DFT results

According to r²SCAN+rVV10, K₄AuBi₃ in C2 (spin-unpolarized) has a V/N of 37.6 Å3/atom.